DFT results

formula, space group, system, method, result
Pd3Hf, No. 221, -, PET-OMAD-S (machine-learned potential), bulk elastic modulus 176 GPa
carbon monoxide, No. 62, at 0.5 GPa, LDA, median optical transition energy E_med 10.22 eV